Task: estimate the r2SCAN meta-GGA result for neutral antimony on the tin site in Sn4Sr3Sb [I4/mcm, #140] (32-atom cell, chemical potentials of the pure elements) (remark: doubtful: it includes the strain energy of another functional's geometry).
Answer: defect formation energy -0.41 eV

Q: What does DFT-LDA give for a neutral Pd vacancy (6-fold site) in Pd2AgS3 [P-3m1] (36-atom cell, from the pure elements) (remark: doubtful: it includes the strain energy of another functional's geometry)?
A: The defect formation energy is 2.74 eV.

Task: estimate the PET-OMAD-S (machine-learned potential) result for a neutral sulfur vacancy in Pd5ScS [P4/mmm, #123] (28-atom cell, chemical potentials of the pure elements).
Answer: defect formation energy 1.79 eV

Q: What does r2SCAN meta-GGA give for a neutral Se vacancy (next to 1 Cd and 3 Zn) in CdHgZn6Se8 [P-42m] (32-atom cell, from the pure elements)?
A: The defect formation energy is 3.30 eV.

Q: What does r2SCAN meta-GGA give for neutral zinc on the rhodium site in Zn2RhTa [P4mm, #99] (32-atom cell, chemical potentials of the pure elements)?
A: The defect formation energy is 1.45 eV.

Task: estimate the SevenNet-l3i5 (machine-learned potential) result for a neutral Ru-on-Co antisite (next to 8 Al, 4 Co and 2 Ru) in RuCoAl2 [Pmm2] (24-atom cell, from the pure elements).
Answer: defect formation energy 0.01 eV

Task: estimate the r2SCAN meta-GGA result for a neutral germanium vacancy in CsGeBrI2 [P1, #1] (30-atom cell, chemical potentials of the pure elements) (remark: doubtful).
Answer: defect formation energy 1.00 eV

Task: estimate the DFT (PBEsol) result for a neutral platinum vacancy in PtRhMo [I4mm, #107] (27-atom cell, chemical potentials of the pure elements).
Answer: defect formation energy 2.88 eV

Task: estimate the PET-OMAD-S (machine-learned potential) result for a neutral Se vacancy (site 2 of 3) in La8Ge3Se5 [R-3m] (32-atom cell, from the pure elements).
Answer: defect formation energy 3.99 eV

Task: estimate the SOGGA result for a neutral oxygen interstitial in lithium manganese(III) oxide [Fddd, #70] (32-atom cell, chemical potentials of the pure elements) (remark: doubtful: it includes the strain energy of another functional's geometry).
Answer: defect formation energy 1.67 eV

Q: What does r2SCAN meta-GGA give for a neutral Al-on-C antisite (next to 1 Al and 3 W) in WAlC2 [P3m1] (36-atom cell, from the pure elements)?
A: The defect formation energy is 2.99 eV.

Q: What does PET-MAD-S 1.6 (machine-learned potential) give for a neutral carbon vacancy (next to 3 C) in GeSiC3 [Cm, #8] (50-atom cell, chemical potentials of the pure elements)?
A: The defect formation energy is 0.97 eV.

Q: What does rVV10 give for a neutral sulfur vacancy (next to 1 Sb) in HSbS2 [P-1, #2] (32-atom cell, chemical potentials of the pure elements)?
A: The defect formation energy is 1.28 eV.

Q: What does DFT (PBEsol) give for a neutral Rb vacancy in Rb3NbSeTe3 [R3m] (32-atom cell, from the pure elements)?
A: The defect formation energy is 2.90 eV.

Task: estimate the SevenNet-l3i5 (machine-learned potential) result for neutral zirconium on the scandium site (site 1 of 2) in ZrPbSc2O6 [R3, #146] (70-atom cell, chemical potentials of the pure elements).
Answer: defect formation energy 0.62 eV

Q: What does r2SCAN meta-GGA give for a neutral H interstitial in BaBr2 [P31m] (27-atom cell, Br-rich)?
A: The defect formation energy is 2.18 eV.

Q: What does DFT-LDA give for a neutral hydrogen interstitial in Zn4CdMgTe6 [P1, #1] (36-atom cell, chemical potentials of the pure elements) (remark: doubtful: it includes the strain energy of another functional's geometry)?
A: The defect formation energy is 1.66 eV.

Q: What does r2SCAN meta-GGA give for a neutral carbon interstitial in Al8Cu4Zr [Immm, #71] (26-atom cell, chemical potentials of the pure elements)?
A: The defect formation energy is 0.76 eV.

Q: What does SCAN+rVV10 give for a neutral selenium interstitial in ordered Mg0.2Cd0.4Zn0.4Se [R3m, #160] (40-atom cell, chemical potentials of the pure elements) (remark: doubtful: it includes the strain energy of another functional's geometry)?
A: The defect formation energy is 1.41 eV.

Task: estimate the WC result for a neutral lutetium vacancy in LuSi2NbO8 [I-4, #82] (60-atom cell, chemical potentials of the pure elements) (remark: doubtful: it includes the strain energy of another functional's geometry).
Answer: defect formation energy 15.02 eV

Task: estimate the SCAN result for a neutral tin vacancy in ordered PbSnS1.5Te0.5 [P-1, #2] (32-atom cell, chemical potentials of the pure elements) (remark: doubtful: it includes the strain energy of another functional's geometry).
Answer: defect formation energy 0.53 eV

Task: estimate the AM05 result for a neutral oxygen vacancy (site 3 of 3) in LaTeO4F [C2/m, #12] (28-atom cell, chemical potentials of the pure elements) (remark: doubtful: it includes the strain energy of another functional's geometry).
Answer: defect formation energy 0.86 eV

Task: estimate the DFT (PBEsol) result for neutral platinum on the germanium site in Pt2YGe [P63/mmc, #194] (32-atom cell, chemical potentials of the pure elements) (remark: doubtful).
Answer: defect formation energy 0.95 eV

Task: estimate the r²SCAN+rVV10 result for a neutral titanium vacancy (14-fold site) in Ti4N [Cmmm, #65] (supercell of 30 atoms, under titanium-rich conditions).
Answer: defect formation energy 3.49 eV

Q: What does OFR2 give for neutral zirconium on the molybdenum site (site 1 of 3) in Mo3TiZr2N6 [P312, #149] (36-atom cell, chemical potentials of the pure elements) (remark: doubtful: it includes the strain energy of another functional's geometry)?
A: The defect formation energy is -1.98 eV.

Q: What does DFT (PBEsol) give for a neutral lanthanum vacancy in Zn2Pt2La [P4/mmm, #123] (30-atom cell, chemical potentials of the pure elements)?
A: The defect formation energy is 4.40 eV.

Task: estimate the HSE06 hybrid DFT result for a neutral copper vacancy in Al6CuPdBa2 [R-3m, #166] (40-atom cell, chemical potentials of the pure elements) (remark: doubtful: it includes the strain energy of another functional's geometry).
Answer: defect formation energy 1.80 eV

Task: estimate the r²SCAN+SOC result for a neutral Pt vacancy (next to 1 Au and 11 Pt) in Pt8Au [I4/mmm] (27-atom cell, Pt-rich) (remark: doubtful: it includes the strain energy of another functional's geometry).
Answer: defect formation energy 0.84 eV

Task: estimate the DFT (PBEsol) result for a neutral helium interstitial in Zr8La [I4/mmm, #139] (supercell of 27 atoms, under zirconium-rich conditions).
Answer: defect formation energy 2.42 eV

Q: What does rev-vdW-DF2 give for a neutral gallium vacancy (4-fold site) in Ga3Pd4Ca2Sb [P-4m2, #115] (30-atom cell, chemical potentials of the pure elements) (remark: doubtful: it includes the strain energy of another functional's geometry)?
A: The defect formation energy is 0.68 eV.

Task: estimate the DFT (PBEsol) result for neutral platinum on the zinc site (5-fold site) in Zn9Pt2Y3 [C2/m, #12] (28-atom cell, chemical potentials of the pure elements) (remark: doubtful: it relaxed to a cell whose proportions differ from the given one's by over 8%).
Answer: defect formation energy -1.00 eV

Task: estimate the DFT-LDA result for a neutral Sb vacancy (site 2 of 3) in In2Al2AsSb3 [Pm] (32-atom cell, from the pure elements) (remark: doubtful: it includes the strain energy of another functional's geometry).
Answer: defect formation energy 2.31 eV